Within DD-PBE0 on HSE06 geometries, interstitial vanadium (V, which isn't a vacancy) in diamond cubic Si (space group Fd-3m) (charge +2, spin 3/2, about Td symmetry, nucleus: Si with 4 Si at 2.34 to 2.42 Å and 1 V at 2.48 Å, 2.48 Å from the atom with the most spin, mean of 4 alike) (remark: the isotropic part lacks core polarization) is found to have a ²⁹Si isotropic hf coupling (A_xx + A_yy + A_zz)/3 of 12.9 MHz and an anisotropic ²⁹Si hyperfine constant b (A∥ = a + 2b) of -0.03 MHz. Within DD-PBE0 on HSE06 geometries, the complex formed by interstitial O and P at the Si position in 4H-SiC (4H polytype, charge 0, spin 1/2, on the hexagonal site of Si, about Cs symmetry, nucleus: Si with 4 C at 1.88 to 1.90 Å, 2.71 Å from the atom with the most spin, mean of 2 alike) (remark: this charge is never the stable one; the isotropic part lacks core polarization) is found to have a ²⁹Si isotropic hf coupling (A_xx + A_yy + A_zz)/3 of -30.6 MHz and an anisotropic ²⁹Si hyperfine constant b (A∥ = a + 2b) of -0.84 MHz.